{"formula": "tetragonal MoSi₂", "sg": "I4/mmm, #139", "case": "native molybdenum interstitial (Moᵢ), interstitial void site, not a split interstitial, lowest-energy configuration found", "xc": "PBEsol + dilute-defect thermodynamics with r2SCAN vibrations", "remark": "not checked against measurements; may not be converged with the cell's size", "log10 c_eq (per lattice site) at 400 °C, stoichiometric composition": -67.9, "log₁₀ of the thermal-equilibrium defect concentration per lattice site at 400 °C for an 0.2 at.% Mo excess": -47.7, "log₁₀ of the thermal-equilibrium defect concentration per lattice site at 400 °C for an 0.2 at.% Si excess": -82.4}